Simulation summary

According to PBE0-D3(BJ)//ωB97X-D3(BJ), gaseous BiCl (name: bismuth monochloride) (remark: not checked against measurements) has a first vertical ionization energy of 8.24 eV, an adiabatic ionization potential of 8.21 eV, a vertical first electron affinity of 1.45 eV, an adiabatic electron affinity (AEA) of 1.64 eV and a VDE (anion) of 1.66 eV.

According to PBE0-D3(BJ)//ωB97X-D3(BJ), gaseous Sb(SiH3)3 (name: tris(silyl)antimony) (remark: not checked against measurements) has a first vertical ionization energy of 8.83 eV, an adiabatic ionization potential of 7.84 eV, an adiabatic electron affinity (AEA) of 0.34 eV and a VDE (anion) of 1.52 eV.

At the CCSD(T)//ωB97X-D3(BJ) level, gaseous ReO3F (name: fluorotrioxorhenium) (remark: not checked against measurements) shows a first vertical ionization energy of 12.65 eV, an adiabatic ionization potential of 12.31 eV, a vertical first electron affinity of 0.90 eV, an adiabatic electron affinity (AEA) of 1.76 eV and a VDE (anion) of 2.56 eV.

According to CCSD(T)//ωB97X-D3(BJ), gaseous GaF2(OH) (name: difluoro(hydroxo)gallium) (remark: not checked against measurements) has a first vertical ionization energy of 12.98 eV, an adiabatic ionization potential of 12.00 eV, a vertical first electron affinity of 0.37 eV, an adiabatic electron affinity (AEA) of 1.31 eV and a VDE (anion) of 2.72 eV.

At the PBE0-D3(BJ)//ωB97X-D3(BJ) level, gaseous SnCl2(CO) (name: carbonyldichlorotin) (remark: not checked against measurements) shows a first vertical ionization energy of 9.73 eV, an adiabatic ionization potential of 9.33 eV, a vertical first electron affinity of 0.80 eV, an adiabatic EA (anion relaxes to weakly associated fragments) of 1.52 eV and a vertical detachment energy of the anion (weakly bound fragments) of 1.81 eV.

At the r2SCAN-D4//ωB97X-D3(BJ) level, gaseous MoO2Cl(OEt) (name: chloro(ethoxo)dioxomolybdenum) (remark: not checked against measurements) shows a first vertical ionization energy of 10.73 eV, a vertical first electron affinity of 0.70 eV, an adiabatic electron affinity (AEA) of 1.73 eV and a VDE (anion) of 2.35 eV.

According to r2SCAN-D4//ωB97X-D3(BJ), gaseous SnCl2(NMe2) (name: dichloro(dimethylamido)tin) (remark: not checked against measurements) has a first vertical ionization energy of 8.63 eV, an adiabatic ionization potential of 8.15 eV, a vertical first electron affinity of 2.33 eV, an adiabatic electron affinity (AEA) of 2.89 eV and a VDE (anion) of 3.44 eV.

According to ωB97M-V//ωB97X-D3(BJ), gaseous (CH2SiH3)2 (name: 1,4-disilabutane) has a first vertical ionization energy of 10.11 eV and an adiabatic ionization potential of 9.10 eV.

At the r2SCAN-D4//ωB97X-D3(BJ) level, gaseous TaF5(PMe3) (name: pentafluoro(trimethylphosphine)tantalum) (remark: not checked against measurements) shows a first vertical ionization energy of 9.85 eV, an AIE (cation is a loosely bound fragment complex) of 8.48 eV, an adiabatic electron affinity (AEA) of 0.46 eV and a VDE (anion) of 1.18 eV.

According to ωB97M-V//ωB97X-D3(BJ), gaseous ZrCpBr3 (name: tribromo(cyclopentadienyl)zirconium) (remark: not checked against measurements) has a first vertical ionization energy of 9.60 eV, an adiabatic ionization potential of 9.23 eV, a vertical first electron affinity of 0.96 eV, an adiabatic electron affinity (AEA) of 1.44 eV and a VDE (anion) of 1.71 eV.

At the CCSD(T)//ωB97X-D3(BJ) level, gaseous BCl2I (name: dichloroiodoborane) shows a first vertical ionization energy of 10.00 eV and an adiabatic ionization potential of 9.77 eV.

According to r2SCAN-D4//ωB97X-D3(BJ), gaseous MoPhF5 (name: pentafluoro(phenyl)molybdenum) (remark: not checked against measurements) has a first vertical ionization energy of 9.67 eV, an adiabatic ionization energy (AIE) including structural rearrangement of the cation of 8.41 eV, a vertical first electron affinity of 2.74 eV, an adiabatic electron affinity (AEA) of 3.35 eV and a VDE (anion) of 3.71 eV.

At the ωB97M-V//ωB97X-D3(BJ) level, gaseous FeCl2(CO)4 (name: tetracarbonyldichloroiron) (remark: not checked against measurements) shows a first vertical ionization energy of 9.23 eV, an adiabatic ionization potential of 8.96 eV, a vertical first electron affinity of 1.25 eV and a VDE (anion) of 2.94 eV.

At the CCSD(T)//ωB97X-D3(BJ) level, gaseous InMe2(NHMe) (name: dimethyl(methylamido)indium) (remark: not checked against measurements) shows a first vertical ionization energy of 8.07 eV, an adiabatic ionization potential of 7.47 eV, an adiabatic electron affinity (AEA) of 0.24 eV and a VDE (anion) of 0.96 eV.

At the r2SCAN-D4//ωB97X-D3(BJ) level, gaseous SnI (name: tin monoiodide) (remark: not checked against measurements) shows a first vertical ionization energy of 7.06 eV, an adiabatic ionization potential of 7.06 eV and an adiabatic electron affinity (AEA) of 1.58 eV.

According to PBE0-D3(BJ)//ωB97X-D3(BJ), gaseous Mo(CO)3(NH3) (name: amminetricarbonylmolybdenum) (remark: not checked against measurements) has a first vertical ionization energy of 7.50 eV, an adiabatic ionization potential of 7.24 eV, a vertical first electron affinity of 0.73 eV, an adiabatic electron affinity (AEA) of 0.83 eV and a VDE (anion) of 0.88 eV.